Simulation summary

## V₅P₃ [P6₃/mcm, #193]
r2SCAN+D3(BJ)-ATM+SOC results
mean density of states in a window of roughly ±0.4 eV centred on EF: 0.823 states/eV per atom

## CaPd₄In₂(100) slab [P4₂/mnm, #136], 3.9 Å thin film
PET-OMAD-S (machine-learned potential) results
surface energy: 1.3 J m⁻²

## Sc₂Ag₂SnS₆ [C2/m, #12]
PBEsol results
E_f: -1.0 eV/atom

## SrLa₄Te₅ [I4/mmm, #139]
PBEsol results
remark: without LO-TO splitting
highest-frequency Γ mode without LO–TO splitting: 154 cm-1

## USb₂O₆ [C2/m, #12], neutral O vacancy (next to 1 U), 36-atom supercell
PBEsol+SOC results
remark: doubtful: the moment doesn't fit the electron count, so bands are partly filled on this k-mesh
total magnetic moment per cell: 1.479 Bohr magnetons
maximum local spin moment: 0.976 Bohr magnetons
largest absolute orbital contribution to an atom's magnetic moment: 1.391 Bohr magnetons

## Pd₃PtSn₈ [Pm3̄m, #221]
LAK results
remark: doubtful: it includes the strain energy of another functional's geometry
alloy formation enthalpy from the Fm3̄m parent compounds PtSn₂ and PdSn₂: 4.898 meV per atom

## Sc₂Cu₃AgAl₆ [P6̄m2, #187]
OFR2 results
remark: doubtful: it includes the strain energy of another functional's geometry
alloy formation enthalpy from the P6/mmm parent compounds ScCu₂Al₃ and ScAg₂Al₃: 8.374 meV per atom

## Mg4La2PtAg [Amm2], (110) surface, 9.7 Å film
vdW-DF2 results
mean density of states in a window of roughly ±0.2 eV centred on EF: 0.794 states/eV per atom

## Cu₄La₃SbO₄S₂Se₂ [I4mm, #107]
PBEsol results
E_f: -1.8 eV/atom

## TiCoAl₄(010) slab [Amm2, #38], 5.9 Å thin film
LDA results
electron work function: 4.2 eV

## LiMgN [F-43m], (110) surface, 3.5 Å film
r2SCAN results
electron affinity: 2.0 eV

## In₃AlAs₄ [P3m1, #156], neutral As-on-Al antisite, supercell size: 32 atoms, reference: pure elements
PET-MAD-S 1.6 (machine-learned potential) results
defect formation enthalpy ΔHf: 2.1 eV

## Mg₃RhPd₂Ga₃ [P6̄2m, #189], Cu incorporated on the Mg sublattice, 1-in-9 replacement
AM05 results
mean density of states in a window of roughly ±0.4 eV centred on EF: 0.420 states/eV per atom

## La₂SnO₅ [Pbam, #55]
r2SCAN+rVV10 results
E_f: -3.1 eV/atom

## SrRhBi(010) slab [P2₁/m, #11], 4.5 Å thin film
PBEsol+DMFT results
largest long-lived d-shell local moment in the paramagnetic state: 0.109 Bohr magnetons
max. instantaneous d moment: 1.071 Bohr magnetons
mass enhancement m*/m: 1.101

## Pt3Ga [I4/mcm]
BLYP results
mean density of states in a window of roughly ±0.4 eV centred on EF: 0.560 states/eV per atom